Calculated properties

Calculations on CsCrV2O7 (P2/c) with r²SCAN+U (remark: the magnetic order is undecided) yield a maximum local magnetic moment of 2.37 μB, a saturation magnetization of 0.24 T and an energy gain of the FM state over the most stable alternative spin configuration of 0.0 meV per magnetic atom.